DFT results

HSE12s predicts that a two-dimensional (2D) nanosheet of ordered Zr0.75Ti0.25Te2 (R-3m, #166) (2 layers) has a calculated energy gap of 0.00 eV.
PBEsol predicts that MgCu5 (100) (C2/m, #12) (3.9 Å film) has a surface formation energy of 1.86 J m-2.